Formula & Symmetry & Case & Theory & Magnetization M [μB per atom] & experiment \\
\hline
Cs6CoZnCl10 & I-42m & -2.4% uniaxial strain along [110] & GGA-PBEsol & 0.2 & - \\
TiNbCoAl3 & Amm2 & - & r²SCAN & 0.3 & - \\
MnNbGa2 & No. 4 & with the lattice vectors of MnNbSi2 & GGA-PBEsol & 0.4 & - \\
Fe2CS & No. 26 & - & GGA-PBEsol & 0.2 & - \\
CaMnF4 & No. 140 & - & r²SCAN & 0.8 & - \\
MnPt3 & No. 221 & with the lattice vectors of MnCo3 & LDA & 0.0 & unstrained MnPt3 (Cu3Au type, Pm-3m): saturation moment per atom 1.03 μB (77 K) \\
ordered MnSe0.25Te0.75 & No. 99 & -0.5% (001) biaxial strain & r2SCAN+rVV10 & 0.0 & - \\
La2MnSb4 & No. 115 & - & LDA & 0.0 & - \\
VNBr & No. 65 & with the lattice vectors of TaNBr & GGA-PBE & 0.2 & - \\
AgCuCoO2 & No. 62 & - & r²SCAN & 0.5 & - \\
Pb2FeNbO6 & No. 123 & +0.8% (001) biaxial strain & SCAN & 0.5 & - \\
RuWO5 & I4mm & at 1.5 GPa & GGA-PBE & 0.1 & - \\
Mo3CrN4 & P2/m & - & GGA-PBEsol & 0.0 & - \\
RuCo3GeSi3 & R3 & +1.5% biaxial strain in the (0001) plane & r²SCAN & 0.2 & - \\
IrRuCo2 & No. 123 & - & LDA & 0.3 & - \\
CrTiN2 & No. 194 & with the lattice vectors of CrMoN2 & r²SCAN & 0.5 & - \\